DFT results

r²SCAN predicts that Te₂Se (100) [C2, #5] (10.8 Å thick) has an electron affinity of 4.10 eV.

PBE predicts that Ga₃As₂Bi (100) [I-4m2, #119] (4.2 Å thick) has an ionization energy of 4.39 eV.

PET-MAD-S 1.6+D3(BJ) (machine-learned potential) gives HfTiBr₆Cl₂ [P2, #3] a formation energy of -1.77 eV/atom.

LDA predicts that ordered BaI₁.₂₅Cl₀.₇₅ [Pm, #6] has a hole mass (harmonic mean over directions) of 0.923 m_e, a shear modulus (Hill average) of 12.57 GPa, a Young's modulus (Hill average) of 33.15 GPa, a highest zone-centre vibration of the computed cell of 191.7 cm⁻¹, a Poisson's ratio (Hill average) of 0.319 and a longitudinal speed of sound in a polycrystal of 3.033 km/s.

PET-OMat-S (machine-learned potential) predicts that TaVN2 [P-6] has a formation energy of -1.03 eV/atom.

r2SCAN+D3(BJ) predicts that a phosphorus-on-selenium substitution in HfSSe [P3m1, #156] (1 in every 9 substituted) has a substitution energy of 2.47 eV.

r²SCAN gives a zirconium-on-niobium substitution in A15 triniobium aluminide [Pm-3n, #223] (16.7% Zr substitution) a lattice constant a of 5.236 Å, a mean distance from the doped site to its 14 nearest neighbours of 3.062 Å and a change in volume per atom of 3.304 %.

AM05 gives a cadmium-on-gallium substitution (site 2 of 4) in Ga₂AlSb₃ [P1, #1] (1 in every 8 substituted) (remark: doubtful: it includes the strain energy of another functional's geometry) a substitution energy of 0.82 eV.

PBE+D3(BJ) gives antifluorite magnesium stannide (110) (11.9 Å thick) (remark: doubtful) a density of states within about 0.2 eV of the Fermi level of 0.081 states/eV per atom.

PBEsol predicts that a (11-20) film of RbSrCO3F (about 8 Å thick, with S for the outermost O) has a mean distance to the nearest neighbour of 1.875 Å, a height between the outermost atoms of 8.491 Å and a distance from a replaced site to the nearest atom of the rest of the film of 1.723 Å.

r²SCAN predicts that ordered PbTe₀.₅S₀.₅ (11-20) [R-3m, #166] (8.9 Å thick) has a computed band gap of 1.49 eV.

PBEsol gives a nanosheet of SnZrS₄ an electron affinity of 6.29 eV.

PBEsol predicts that a (100)-oriented film of AuAl (ca. 13 Å thick) has a density of states within about 0.2 eV of the Fermi level of 0.273 states/eV per atom.

r²SCAN gives ordered Hf₀.₅Zr₀.₅O₂ (001) [P-42₁m, #113] (12.9 Å thick) an electron affinity of 1.77 eV.

PBE+D3(BJ) predicts that a sheet of BiSbSe3 [R3m] (2 layers) has a cleavage energy of 0.42 J/m2.

PET-OMat-S (machine-learned potential) predicts that PbSi₄C₄Sn [R3m, #160] (remark: doubtful: it includes the strain energy of another functional's geometry) has a formation energy of -0.05 eV/atom.